Calculated properties

We ran rev-vdW-DF2 on the bimolecular surface step from Al(N(CH3)2)3* + TiI4* to Al(N(CH3)2)3I* + TiI3* on Al3Ti(110) terminated by Al atoms (remark: this method puts whole depositions too far uphill) and found that its surface reaction energy ΔE, each adsorbate in its own cell is 0.36 eV.
When CCH2CHCCCH2CHC* + O* → CCHCH2CCCHCHC* + OH* on Ir(111) is calculated with rev-vdW-DF2 (remark: not checked against measurements), the surface reaction energy ΔE, each adsorbate in its own cell is 0.07 eV.